First-principles data

PET-MAD-S 1.6 (machine-learned potential) gives BaAg2Br8 (#97) (uniaxial ε_[110] = +2%, ε_⊥ = 0) (remark: doubtful: it relaxed to a cell whose proportions differ from the given one's by over 8%) a strain-induced change in total energy of 1.001 meV atom⁻¹ and a uniaxial stress (tension positive) of 0.454 GPa.
rev-vdW-DF2 gives In2BiSe (#166) a V/N of 29 Å³/atom.
hybrid DFT (HSE06) gives W2RhAl (#139) a calculated energy band gap of 0.0 eV.
r²SCAN+SOC predicts that Zn4SSeTe2 (P3m1) has an enthalpy of formation of -0.7 eV per atom.
PBEsol+SOC predicts that LaCuSn (#186) (at the lattice parameters of LaAuSn) has a DOS near E_F (about ±0.2 eV) of 0.183 states/eV per atom.
Experimentally, unstrained SnO2 (rutile, P42/mnm) has a highest zone-centre phonon of 782 cm⁻¹ (single crystal, B2g, Raman active). DFT (r2SCAN) gives α-PbO2-type SnO2 (Pbcn) (+0.8% biaxial strain in the (001) plane) (remark: without LO-TO splitting) an ω_max(Γ) of 732 cm^-1.
HSE12s predicts that Cd3HgS3Se (#6) has a bulk modulus B_0 of 58 GPa.
DFT (r2SCAN) predicts that SnSi3Ge4 (#156) (pressure: 1 GPa) has a DOS near E_F (about ±0.2 eV) of 0.076 states/eV per atom.
GFN1-xTB (tight binding) gives B2AsN (#115) (pressure: 4 GPa) (remark: without LO-TO splitting) an ω_max(Γ) of 866 cm^-1.
PET-MAD-S 1.6 (machine-learned potential) gives RbKS (#216) a bulk modulus B_0 of 19 GPa.
DFT (PBEsol) predicts that Cd3Mg3S2Se4 (#156) has an electron effective mass m* of 0.15 mₑ.
DFT (r2SCAN) gives Mn2Ru4Al3In3 (#139) (at the lattice parameters of Mn2Fe4Al3In3) a spin polarization P close to the Fermi level of -36.09 %.
AM05 predicts that CrB-type yttrium monosilicide (+1.6% uniaxial deformation along [100]) has a DOS near E_F (about ±0.2 eV) of 0.532 states/eV per atom and an average Fermi velocity of 4.349 10⁵ m/s.
DFT (r2SCAN) predicts that BaGa2Se2Te2 (#66) (remark: without LO-TO splitting) has an ω_max(Γ) of 263 cm^-1.
hybrid DFT (HSE06) gives Cd4MnSe2Te3 (#44) (remark: not the ground state) a V/N of 32 Å³/atom.
DFT (r2SCAN) predicts that Cd5ZnS4Se2 (#156) (remark: without LO-TO splitting) has an ω_max(Γ) of 320 cm^-1.
hybrid DFT (HSE06) predicts that silver tungsten sulfide (#121) has a calculated energy band gap of 2.1 eV.
DFT (LDA) gives Hg2SSe (#160) a calculated energy band gap of 0.0 eV.
HISS gives CuTaSn (#194) a DOS near E_F (about ±0.2 eV) of 0.587 states/eV per atom.
DFT (r2SCAN) gives LaFe2C2 (#139) ((001) in-plane biaxial strain of +4.5%) a V/N of 13 Å³/atom.
hybrid DFT (HSE06) predicts that GdIr2Ga2 (#139) (uniaxial ε_[001] = +2%, ε_⊥ = 0) has a DOS near E_F (about ±0.2 eV) of 0.393 states/eV per atom, a spin polarization P close to the Fermi level of -9.87 %, a max. atomic spin moment m_s of 7.147 μB, a strain-induced change in total energy of 4.701 meV atom⁻¹ and a uniaxial stress (tension positive) of 4.123 GPa.
DFT (r2SCAN) predicts that Ge7Si3 (#160) ((11-20) in-plane biaxial strain of +2.4%) (remark: without LO-TO splitting) has an ω_max(Γ) of 446 cm^-1.
OFR2 gives ScPtC2 (#129) a DOS near E_F (about ±0.2 eV) of 0.278 states/eV per atom.
DFT (r2SCAN) gives Ca2ScAgO4 (#123) an enthalpy of formation of -2.6 eV per atom.